Q: What does r2SCAN meta-GGA give for Sc<sub>2</sub>Li<sub>2</sub>Se<sub>3</sub>Te [C2, monoclinic]?
A: The average nearest-neighbor distance at the 4-coordinate Sc site is 2.623 angstrom.

Q: What does r2SCAN meta-GGA give for GaSc<sub>3</sub>P<sub>4</sub> [Pm, monoclinic]?
A: The average nearest-neighbor distance at the 4-coordinate Sc site is 2.593 angstrom.

Task: estimate the r2SCAN meta-GGA result for ordered Sc<sub>0.5</sub>Al<sub>0.5</sub>N [C2/m, monoclinic].
Answer: average nearest-neighbor distance at the 4-coordinate Sc site 2.127 angstrom

Task: estimate the HSE06 hybrid DFT result for GaScAg<sub>2</sub>Se<sub>2</sub>Te<sub>2</sub> [C2, monoclinic].
Answer: average nearest-neighbor distance at the 4-coordinate Sc site 2.687 angstrom